Calculated properties

[rev-vdW-DF2] H–Si(100)(2×1) with one Si–H bond per dimer atom, band of the skeletal bend at C bonded to three C and Ru (the higher in wavenumber of 2 such; 2 modes per cell) at the reacting site after the step Si-H* + Ru(EtCp)(dmpd) → Si-Ru(EtCp)* + Hdmpd (dmpd = 2,4-dimethylpentadienyl), 1.2 nm² cell (remark: the product may have lower forms): harmonic wavenumber (intensity-weighted mean) = 604 cm-1
[r2SCAN+rVV10] (101) face of alpha-cristobalite (SiO2) bearing 4.9 fluorine atoms per square nanometer, Zr atom (in C9H17N2Zr; bonded to 2 N and 5 C, and to F of the surface) of reacted ZrCp(NMe2)3 (split into C9H17FN2Zr (with F from the slab, with no bond to the surface) and C2H6N (on Si)), coverage 0.61 per nm² (remark: other products may be lower): shortest bond length Zr-N = 2.03 Å, longest bond length Zr-N = 2.06 Å, shortest bond length Zr-C = 2.51 Å, longest bond length Zr-C = 2.57 Å, bond length Zr-F (to the surface) = 1.98 Å, height above the adsorbate-free surface's top heavy atom = 2.5 Å
[HSE06 on r2SCAN+rVV10 geometries] a free-standing (001) film of 2 cation layers cut from monoclinic (P21/c) ZrO2, with 2 × (O replaced by 2 F) on each face per 27 Å² cell (remark: not checked against measurements; the bare film is only metastable): energy change from the bare film (per O replaced by 2 F, taking up HF and giving off H2O, negative if favorable) = -2.261 eV, change in ionisation energy from the bare film (from the bulk band edge, mean of both faces) = 2.62 eV
[HSE06] 3C-SiC (F-43m), Cu on the Si site, 3C polytype, charge 0, spin 3/2, about Td symmetry, nucleus: Cu with 4 C at 2.01 Å, part of the defect and with the most spin: net spin on the atom (in its Voronoi cell) = 0.669 electrons, net s spin on the atom (in its PAW sphere) = -0.013 electrons, net p spin on the atom (in its PAW sphere) = 0.102 electrons, net d spin on the atom (in its PAW sphere) = 0.462 electrons
[r²SCAN] zincblende ZnS, H at an interstitial site complexed with Ag on the Zn site, charge 0, C3v symmetry, local vibrational mode: the 3rd highest of 4, mostly of atoms other than the defect's H, 2-fold degenerate, in a phonon gap (remark: its lab check passed, but had no case like this): isotope shift of the harmonic wavenumber (D in place of the defect's H) = -8.0 cm-1, harmonic H/D wavenumber ratio (D in place of the defect's H) = 1.032
[HISS] an O vacancy near the interface of amorphous HfO2 on monolayer WSe2, 5.2 Å into the amorphous HfO2 from interface 1, at a site bonded to 4 Hf (remark: one site in one model; a nearby site is lower; a lower state of another sort isn't counted; a lower structure may be missing; the same calculation in HSE06 missed its lab check): effective correlation energy U (charge +1) = -0.14 eV
[rev-vdW-DF2] Cl loss from adsorbed CoCl2 to give CoCl* and Cl* on Al/Co-terminated CoAl(110) with 14.3 atoms/nm² of predeposited Al, 0.91 nm² cell: Co-Cl distance in the transition state (breaking bond) = 4.51 Å, magnitude of the transition state's imaginary frequency (rigid slab) = 15 cm-1, net Bader charge on the adsorbate in the transition state = -3.47 e, zero-point correction to the forward barrier = -0.01 eV
[r²SCAN] amorphous In-Zn oxide (In:Zn = 1:3), O atom (bonded to 2 In and 2 Zn; 3.33 Å from the defect) at an O vacancy with one H 3.7 Å away (charge -1; as H on metal; the missing O was bonded to 4 Zn; the metals nearest to the vacant site are Zn at 1.3 Å, Zn at 1.7 Å, Zn at 1.7 Å, Zn at 2.8 Å and In at 3.3 Å) (remark: such values missed their lab check; a learned potential made the glass; it may ionize in a larger cell; metals trap two of the electrons, and in HSE06 such forms are almost never as stable as charge +1; includes a lasting rearrangement of the glass): quadrupole coupling C_Q of ¹⁷O = 1.99 MHz, field-gradient asymmetry η = 0.68